{"compound": "non-crystalline InGaZnO4 formed by cooling at 3 kelvin per picosecond", "system": "Ga atom (neighbours O at 1.82, 1.86, 1.86 and 1.96 Å; nearest metal In at 3.01 Å; 2.01 Å from the defect) at an O vacancy (charge +1; the missing O was bonded to 1 In, 1 Ga and 2 Zn; nearest metals In at 1.7 Å, Ga at 2.0 Å, Zn at 2.3 Å, Zn at 2.6 Å and Ga at 3.5 Å)", "method": "r2SCAN meta-GGA", "remark": "a learned potential made the glass; this form is never the stable one in HSE06", "net s spin on the atom (in its PAW sphere) [electrons]": -0.002, "net p spin on the atom (in its PAW sphere) [electrons]": -0.001, "net d spin on the atom (in its PAW sphere) [electrons]": 0.004}